First-principles data

Calculations on a sheet of ZrSSe with DFT-PBE yield a mean distance to the nearest neighbour of 2.613 Å, a height between the outermost atoms of 3.248 Å, a lattice constant a of 3.736 Å, a lattice constant b of 6.461 Å and a mean distance from the Zr site to its 6 nearest neighbours of 2.636 Å.
With DFT-PBEsol, we obtain for Ag5CdSn2 in Pmm2 (+2% strain applied along the [100] axis) a volume of 19 Å³/atom.